Simulation summary

crystal & space group & case & method & remark & result \\
\hline
La2InO2 & I4/mmm & +1.6% biaxial strain in the (001) plane, other dimensions held & r2SCAN+SOC & - & energy relative to the unstrained cell 5.442 meV/atom; mean in-plane stress, positive in tension 2.067 GPa \\
Ge3Bi2Se6 & R3m & at 0.5 GPa & v2-sregTM & - & density of states within about 0.4 eV of the Fermi level 0.191 states/eV per atom \\
SiP2O6F2 & P-3 & -1.5% biaxial strain in the (0001) plane & rev-vdW-DF2 & doubtful & hole mass (harmonic mean over directions) 3.056 m_e \\
NbSn2S3Se3 & R3 & - & r2SCAN+rVV10 & - & volume 24.5 Å³ per atom \\
Y2Co5P2 & P4/mmm & - & PBEsol+DMFT & - & calculated band gap 0.00 eV \\
Ba2TaO4 & I4/mmm & +0.8% uniaxial strain along [001] & HSE & - & volume 16.0 Å³ per atom \\
Hf2Co3Zn & P-3m1 & - & SevenNet-0 (machine-learned potential) & - & volume 14.3 Å³ per atom \\
alpha-vanadia & Pmmn & - & rVV10 & - & hole mass (harmonic mean over directions) 2.481 m_e \\
TiRu3 & Imm2 & on the lattice of CrRu3 & r²SCAN & - & density of states within about 0.2 eV of the Fermi level 0.855 states/eV per atom; mean Fermi velocity 4.199 10⁵ m/s \\
ordered CuIn0.5Al0.5O2 & P2/m & at 4.5 GPa & GGA-PBEsol & - & longest distance from O to its first shell of neighbours 2.168 Å; change in volume -2.844 % \\
Fe2Ir4Ni3 & C2/m & - & LDA & not the ground state & calculated band gap 0.00 eV \\
Sr2CrTaO6 & I4/m & - & r²SCAN & not the ground state & net moment 0.30 μB per atom \\
Ba2Pd2SeS3 & C2 & - & MACE-MPA-0+D3(BJ) (machine-learned potential) & - & volume 25.4 Å³ per atom \\
2H-tantalum(IV) sulfide & P6_3/mmc & - & GW (G0W0@PBE) & - & calculated band gap 0.00 eV \\
WMn2AlB4 & Pmmm & - & HSE & doubtful & energy of formation -0.14 eV per atom \\
BaYAlO4 & I4mm & - & SCAN+rVV10 & - & mean electron mass 0.55 electron masses \\
Ca2CrI6 & P-31m & at 1 GPa & r2SCAN+rVV10 & - & net moment 0.44 μB per atom \\
ordered In0.75Al0.25P0.5Sb0.5 & Amm2 & -1% uniaxial strain along [100] & SCAN & - & calculated smallest direct gap 0.212 eV \\
dicobalt carbide & Pnnm & -1.6% uniaxial strain along [001] & r²SCAN & - & longest distance from C to its first shell of neighbours 1.892 Å; mean transverse strain 0.522 % \\
Mg3FeO4 & Cmmm & - & GGA-PBEsol & not the ground state & energy of formation -2.24 eV per atom \\
hexagonal Laves phase Mn2Co3Ge & P63/mmc & -0.5% biaxial strain in the (11-20) plane & r2SCAN+rVV10 & - & density of states within about 0.4 eV of the Fermi level 0.584 states/eV per atom; spin polarisation near the Fermi level -45.81 %; largest spin moment on one atom 3.886 μB \\
VGeO4 & Pmmn & - & r²SCAN & - & hole mass (harmonic mean over directions) 3.858 m_e; largest spin moment on one atom 0.880 μB; energy relative to the I41md order 2.030 meV/atom \\
W5Ni & Cmmm & - & SevenNet-l3i5 (machine-learned potential) & - & volume 15.5 Å³ per atom \\
Cs2HfClBr5 & I4mm & - & HSE & - & calculated band gap 4.42 eV \\